| Formula | Symmetry | Method | Calculated absorption onset energy minus bandgap [eV] | Photon energy at which the direct absorption coefficient reaches 10 μm⁻¹ [eV] | Absorption coefficient at 589 nm from direct transitions [per μm] | Maximum theoretical PV efficiency for a 0.5-micrometer-thick absorber (direct absorption only) [%] |
|---|---|---|---|---|---|---|
| orthorhombic gold aluminum sulfide AuAlS2 | Ibam | r2SCAN+rVV10 shifted to the HSE06 gap | 0.44 | 2.78 | 0.00 | 10.1 |
| trigonal potassium sodium copper fluoride KNaCuF6 | P312 | r2SCAN shifted to the HSE06 gap | 0.03 | 3.47 | 2.1 | 7.0 |